Simulation summary

Compound & Space group & Theory & Mean imaginary part of the interband dielectric function from 800 to 2500 nm \\
\hline
Ni2Y5Sb & I4/mcm, tetragonal & r2SCAN meta-GGA & 37 \\